Calculated properties

Crystal & Symmetry & System & Theory & Remark & Result \\
\hline
Ti2Ir6B & P4/mmm & neutral Ir-on-Ti antisite (Ir_Ti), 36-site supercell, all Δμ = 0 relative to the elemental phases & GAM & doubtful: it includes the strain energy of another functional's geometry & formation energy 4.25 eV \\
MgRh2NiN & P4/mmm & neutral Ni vacancy defect (Vac_Ni), 30-atom simulation cell & SOGGA11 & - & density of electronic states g(E) within roughly 0.4 eV on either side of the Fermi level 0.732 states/eV per atom \\
triclinic BiNbO4 & - & Hf on the Nb site (Hf_Nb) (site 2 of 2), on 1 of 4 sublattice sites & r2SCAN+D3(BJ)-ATM & - & total spin moment per cell 1 Bohr magnetons; largest on-site spin moment 0.180 Bohr magnetons \\
Hf2IrCo2(101) & P4/mbm & d_slab = 9.1 Å & optB86b-vdW & - & work function Φ 3.94 eV \\
Rh2O3(II)-type Fe2O3 & Pbcn & Zn on the Fe site (Zn_Fe), on 1 of 16 sublattice sites & BEEF-vdW & doubtful: the moment doesn't fit the electron count, so bands are partly filled on this k-mesh & total spin moment per cell 56.72 Bohr magnetons; largest on-site spin moment 3.850 Bohr magnetons \\
ordered Cd0.6Hg0.4Se(11-20) & R3m & d_slab = 8.6 Å & HSE06 & - & specific surface energy 0.24 J/m2 \\
Bi2InSe4Cl & C2/m & neutral Bi vacancy defect (Vac_Bi), 24-atom simulation cell & rVV10+SOC & - & theoretical HOMO-LUMO energy gap ΔEHL 0.000 eV \\
CsRbHgF6 & P3m1 & neutral F vacancy defect (Vac_F) (3-fold site), 27-atom simulation cell & r2SCAN+D4 & doubtful: the cells may differ in a second way, such as a distortion that only some of them made, so their differences needn't come from the stated change & density of electronic states g(E) within roughly 0.4 eV on either side of the Fermi level 0.543 states/eV per atom \\
Ag3ZnIn8 & - & (111) film, about 11 Å thick, with Sn for the outermost In & r2SCAN & - & work function Φ 4.36 eV \\
pyrite-type RuSe2(001) & - & d_slab = 9.0 Å & PBEsol & - & specific surface energy 1.19 J/m2 \\
PbClI & P3m1 & 2D sheet, 1-layer slab & GLLB-SC & - & theoretical lowest direct band-gap energy E_dir 5.195 eV \\
HfZr2Pt2Se10 & C2/m & - & PET-MAD-S 1.6+D3(BJ) (machine-learned potential) & - & K0 32 GPa \\
LuVO3 perovskite(100) & - & d_slab = 5.5 Å & HSEsol & doubtful: this k-mesh is coarse for a metal & EA 2.60 eV \\
Ti4FeNi & Cmmm & - & PET-OMat-S (machine-learned potential) & - & mean atomic volume 14.4 Å³ per atom \\
Co3PtNi2 & - & slab model of the (100) surface, around 11 Å in thickness, indices relative to the ordered structure's axes, outermost Ni exchanged for Fe & HSE06 & - & work function Φ 3.84 eV \\
NiCu2Sn4(001) & C2/m & d_slab = 10.3 Å & LDA & - & work function Φ 4.37 eV \\
LiSbS & P21/m & Bi substituting for S, 1 in 8 & r2SCAN+D3(BJ)-ATM & - & total spin moment per cell 0.977 Bohr magnetons; largest on-site spin moment 0.306 Bohr magnetons \\
CaMg3Zn(010) & P21/m & d_slab = 8.5 Å & OFR2 & - & work function Φ 3.34 eV \\
Fe2Pd8Sb & C2/m & (100) surface, 20.0 Å film & HSE03 & doubtful: it includes the strain energy of another functional's geometry & specific surface energy 1.56 J/m2 \\
Ti5MnIr6(001) & P2/m & d_slab = 13.2 Å & r2SCAN & not the ground state & specific surface energy 2.08 J/m2 \\
NiCu2(0001) & P-3m1 & d_slab = 6.1 Å & WC & doubtful: it includes the strain energy of another functional's geometry & specific surface energy 1.72 J/m2 \\
BaCa3Se4 & P4/mmm & (110) surface, 12.2 Å film & MACE-MPA-0 (machine-learned potential) & - & specific surface energy 0.25 J/m2 \\
Ti2NbMo3 & C2 & Fe substituting for Mo (next to 6 Mo, 4 Nb and 4 Ti), 1 in 12 & r2SCAN & - & substitution energy E_sub 0.80 eV \\
AsP3 & R3m & Si on the As site (Si_As), on 1 of 16 sublattice sites & LDA & - & density of electronic states g(E) within roughly 0.4 eV on either side of the Fermi level 0.173 states/eV per atom \\